Calculated properties

| Crystal | Symmetry | System | Method | Remark | Result |
|---|---|---|---|---|---|
| ordered W0.5Mo0.5S2 | Cm, #8 | Sc_Mo (site 1 of 2), 1-in-6 replacement | rVV10 | doubtful | M_tot per cell 0.255 μB; largest local magnetic moment (spin contribution) 0.074 μB |
| K2NiF4-type dicalcium silicate | - | Bi_Ca, 1-in-18 replacement | DFT-PBEsol | - | M_tot per cell 1 μB; largest local magnetic moment (spin contribution) 0.160 μB |
| NiLuLiGe | F-43m, #216 | Mg_Li, 1-in-8 replacement | DFT-PBEsol | doubtful | M_tot per cell 0.369 μB; largest local magnetic moment (spin contribution) 0.029 μB |
| VGa3O7 | R3m, #160 | Ge_Ga, 1-in-9 replacement | MGGAC | - | M_tot per cell 0.980 μB; largest local magnetic moment (spin contribution) 0.950 μB |
| ordered In0.4Ga0.6N | Cm, #8 | neutral N_i, 30-atom supercell | DFT-PBEsol | doubtful: it relaxed to a cell whose proportions differ from the given one's by over 8% | M_tot per cell 1.038 μB; largest local magnetic moment (spin contribution) 0.317 μB |
| Pt3MgO8 | R-3m, #166 | neutral Pt_Mg, 48-atom supercell | r2SCAN+D3(BJ) | doubtful | M_tot per cell 2 μB |
| SnZnSSe | - | Br substituting for Se in a sheet, 11.1% Br | HISS | doubtful | M_tot per cell 1 μB |
| ordered InP0.5Sb0.5 | Pm, #6 | neutral V_P (site 2 of 3), 24-atom supercell | hybrid DFT (HSE06) | doubtful | M_tot per cell 0.000 μB; largest local magnetic moment (spin contribution) 0.000 μB |
| ordered Ga0.875Al0.125N | P3m1, #156 | C_N (site 6 of 8), 12.5% C substitution | DFT (LDA) | doubtful: the k-mesh, or the interpolation on it, may be too coarse | M_tot per cell 0.186 μB; largest local magnetic moment (spin contribution) 0.095 μB |
| BeNa2GeSe4 | I-4, #82 | neutral Se_Na (site 2 of 2), 32-atom supercell | PBEsol+SOC | doubtful | M_tot per cell 0.971 μB; largest local magnetic moment (spin contribution) 0.277 μB |
| NiSO4 (nickel sulfate) | Cmcm, #63 | neutral O_i, 48-atom supercell | DFT-PBEsol | not the ground state | M_tot per cell 16 μB; largest local magnetic moment (spin contribution) 1.621 μB |
| HgCs4P2 | R-3m, #166 | neutral Hg_P, 28-atom supercell | DFT (r2SCAN) | - | M_tot per cell 1 μB; largest local magnetic moment (spin contribution) 0.076 μB |